DFT results

[Boltzmann equation in PET-MAD, on a structure that the potential relaxed and DFT didn't, with Cd's mass set to 65.4] Ca4CdO5 (I4/m), temperature: 300, mass of: Cd, mass: 65.4: wave-like tunneling fraction of κL at 300 K from the Boltzmann transport equation with a machine learning potential and one element's atomic mass altered = 6.46 %, four-phonon scattering fraction for heat-carrying phonons at 300 K (BTE, MLIP, one element's mass changed) = 7.8 %, κ-weighted median phonon MFP at 300 K with mass substitution on one element (Boltzmann transport, ML force field) = 41.4 nm, a-axis lattice thermal conductivity at 300 K (BTE, machine-learned potential, atomic mass of one element modified) = 8.94 W m⁻¹ K⁻¹, lattice thermal conductivity along the b axis at 300 K from the Boltzmann transport equation using a machine-learning potential with the atomic mass of one element changed = 8.94 W m⁻¹ K⁻¹, c-axis lattice thermal conductivity κl at T = 300 K from Boltzmann transport with a machine-learning force field (MLFF) and a modified mass for one atomic species = 9.60 W m⁻¹ K⁻¹
[Boltzmann equation in PET-MAD, on a structure that the potential relaxed and DFT didn't, with Cu's mass set to 107.9] CuIn3Sb2Te2 (P-4m2), temperature: 300, mass of: Cu, mass: 107.9: wave-like tunneling fraction of κL at 300 K from the Boltzmann transport equation with a machine learning potential and one element's atomic mass altered = 1.23 %, four-phonon scattering fraction for heat-carrying phonons at 300 K (BTE, MLIP, one element's mass changed) = 13.5 %, κ-weighted median phonon MFP at 300 K with mass substitution on one element (Boltzmann transport, ML force field) = 156.1 nm, a-axis lattice thermal conductivity at 300 K (BTE, machine-learned potential, atomic mass of one element modified) = 7.04 W m⁻¹ K⁻¹, lattice thermal conductivity along the b axis at 300 K from the Boltzmann transport equation using a machine-learning potential with the atomic mass of one element changed = 7.04 W m⁻¹ K⁻¹, c-axis lattice thermal conductivity κl at T = 300 K from Boltzmann transport with a machine-learning force field (MLFF) and a modified mass for one atomic species = 6.22 W m⁻¹ K⁻¹
[Boltzmann equation in PET-MAD, on a structure that the potential relaxed and DFT didn't, with Sc's mass set to 96] scandium orthoaluminate (P2_1/m), temperature: 300, mass of: Sc, mass: 96.0: wave-like tunneling fraction of κL at 300 K from the Boltzmann transport equation with a machine learning potential and one element's atomic mass altered = 1.40 %, four-phonon scattering fraction for heat-carrying phonons at 300 K (BTE, MLIP, one element's mass changed) = 2.4 %, κ-weighted median phonon MFP at 300 K with mass substitution on one element (Boltzmann transport, ML force field) = 112.3 nm, a-axis lattice thermal conductivity at 300 K (BTE, machine-learned potential, atomic mass of one element modified) = 16.36 W m⁻¹ K⁻¹, lattice thermal conductivity along the b axis at 300 K from the Boltzmann transport equation using a machine-learning potential with the atomic mass of one element changed = 31.18 W m⁻¹ K⁻¹, c-axis lattice thermal conductivity κl at T = 300 K from Boltzmann transport with a machine-learning force field (MLFF) and a modified mass for one atomic species = 17.46 W m⁻¹ K⁻¹